Computed values

Ti3SiN in Cmcm, #63 | DFT (LDA) | shear modulus 123 GPa | Young's modulus 306 GPa
Bi2Sb2Te3 in R-3m, #166 | r2SCAN+rVV10 | shear modulus 20 GPa | Young's modulus 51 GPa
Th2Zr2N3 in C2/m, #12 | DFT (r2SCAN) | shear modulus 89 GPa | Young's modulus 227 GPa
TiW7Si16O48 in C2, #5 | r2SCAN+U | shear modulus 36 GPa | Young's modulus 96 GPa
Sc3Ir2In3 in P-62m, #189 | r2SCAN+rVV10 | shear modulus 52 GPa | Young's modulus 135 GPa
Fe6GaAl in Cmmm, #65 | DFT (r2SCAN) | shear modulus 55 GPa | Young's modulus 149 GPa
In28Ga3AsO48 in P-1, #2 | DFT (r2SCAN) | shear modulus 66 GPa | Young's modulus 175 GPa
alpha-quartz silicon dioxide in P3221, #154 | DFT (r2SCAN) | shear modulus 44 GPa | Young's modulus 96 GPa; vs expt.: shear modulus = 45 GPa (quartz, isotropic polycrystalline average), Young's modulus = 76 GPa (quartz, single crystal, whisker, tensile along whisker axis)